DFT results

| Formula | Symmetry | Method | Volume [Å³ per atom] |
|---|---|---|---|
| Na₂Se₂O₇ | P1̄ | HSE06 | 15 |
| AlZr2Se6 | P21/m | r2SCAN+rVV10 | 27 |